Simulation summary

formula, system, functional, remark, highest harmonic wavenumber of H [cm-1], Bader charge of H [e]
"oxygen vacancy containing a single hydrogen atom, amorphous InGaZnO₄, 3 K/ps cooling", "charge -1, with H bonded to Zn at 1.75 Å, In at 1.77 Å, Zn at 1.91 Å, and 2.44 Å from the nearest O", r²SCAN, a learned potential made the glass; this method's wavenumbers just missed their lab check, 1715, -0.44